Simulation summary

Q: What does DFT (r2SCAN) give for an O atom (bonded to 1 In and 3 Zn; 2.79 Å from the defect) at an O vacancy holding one H (charge -1; as H on metal; the missing O was bonded to 1 In, 1 Ga and 1 Zn; nearest metals Ga at 2.0 Å, In at 2.1 Å, Zn at 2.4 Å, In at 3.2 Å and Zn at 3.5 Å) in amorphous In-Ga-Zn-O (In:Ga:Zn = 1:1:4) (remark: such values missed their lab check; a learned potential made the glass; it may ionize in a larger cell; metals trap two of the electrons, and in HSE06 such forms are almost never as stable as charge +1)?
A: The quadrupole coupling C_Q of ¹⁷O is -0.81 MHz and the field-gradient asymmetry η is 0.71.